Calculated properties

Na$_3$BP$_2$ (space group P2$_1$/c) (compare: mixture) was studied in RPBE against the same mixture relaxed again, where its RPBE formation energy with respect to the mixture of competing phases equals -16 meV per atom. Within RPBE against the same mixture relaxed again, Cu$_2$MgLa (space group P6$_3$/mmc) (compare: mixture) is found to have a RPBE formation energy with respect to the mixture of competing phases of 11 meV per atom.